r2SCAN+rVV10 on r2SCAN geometries gives (111) cleavage through a layer of substitutional Fe on Ir sites in Ir (Fm3̄m) (3.91 Fe atoms/nm² (1 per 4 primitive surface cells), charge-neutral supercell, cleaved between atomic layers 2.22 Å apart) (remark: the same calculation in r2SCAN missed its lab check) a change in relaxed work of separation per Fe atom (bulk-to-surface segregation energy, negative if embrittling) of 0.06 eV and a relaxed (W_sep − W_sep,pure)/W_sep,pure of 0.7 %.

r2SCAN molecular dynamics gives the recoil ejection of Ni from the surface of bare Ni(111) (kick along the outward normal to the Ni atom, which has 9 Ni-Ni bonds to the surface and is outermost, 0.62 nm² cell at 0 K, one trajectory after a recoil of 6.479 eV) an atomic-sphere magnetic moment of the Ni at t = 119.49 fs of 1.59 Bohr magnetons and an atomic-sphere magnetic moment of the Ni at t = 159.71 fs of 1.59 Bohr magnetons.

PBE0-D3(BJ) on r2SCAN+rVV10 geometries predicts that the reaction Ge-Se + HBr → Ge-Br + H-Se of one molecule with one Ge-Se bond in GeSe₂ glass (for one 2.39 Å Ge–Se bond chosen for its low-energy transition state, attacked Ge coordinated by 4 Se, leaving Se by 2 Ge, Ge–Se–Ge angle 103°) (remark: barely checked against measurements; a learned potential made the glass; probably about 0.2 eV too low, to judge by coupled cluster on molecules; the highest of 3 saddles; a higher saddle may lie on the way) has a transition-state energy above the molecule's lowest state beside the bond of 0.63 eV.

DD-PBE0 on HSE06 geometries gives the C-Y pair (C_O–Y_Zr) in HfZrO₄ (Pc) (polar orthorhombic phase, Hf and Zr in alternate (001) planes, charge +2, spin 1/2, on the O site with 2 Hf and 2 Zr at a mean 2.19 Å, about C1 symmetry, nucleus: Zr with 6 O at 2.06 to 2.19 Å and 1 C at 2.34 Å, 2.34 Å from the atom with the most spin) (remark: the isotropic part lacks core polarization) a Zr-91 spin-dipolar hyperfine constant A_dip (A∥ = A_iso + 2A_dip) of -5.25 MHz.